First-principles data

Crystal	Space group	Method	Remark	Formation energy [eV per atom]
pretulite (ScPO4)	-	r2SCAN meta-GGA	-	-3.22
Ag2ZnCa3	P4/mmm, No. 123	DFT-LDA	-	-0.28
EuCu2Sn2	C2/m	r2SCAN meta-GGA	-	-0.41
ScGaCs2O4	P2/m, No. 10	r2SCAN meta-GGA	-	-2.16
Sb8Te11S	Pm	r2SCAN+D3(BJ)	-	-0.12
PtRu	Pmma, No. 51	HSE06 hybrid DFT	-	0.15
Rh2V	Cmcm, No. 63	HSE06 hybrid DFT	-	-0.43
Al3CuAs2Se2	P-4m2, No. 115	DFT-LDA	-	-0.54
IrWTa2	Fm-3m, No. 225	DFT (PBEsol)	-	-0.30
NaKRbFrOBr2	Imm2, No. 44	DFT-LDA	-	-1.67
Ag3BaGe	I4mm, No. 107	PET-OMAD-S (machine-learned potential)	-	-0.24
Pd2HfSr	P4/mmm, No. 123	optB86b-vdW	-	-0.64
CaYAuAg	F-43m	DFT (PBEsol)	-	-0.56
NiAl2	Fm-3m	r2SCAN meta-GGA	-	-0.45
AgW4	I4/mmm, No. 139	DFT-LDA	doubtful: it includes the strain energy of another functional's geometry	0.46
ZrHf3C2N2	Cmmm, No. 65	mBEEF	doubtful: it includes the strain energy of another functional's geometry	-1.51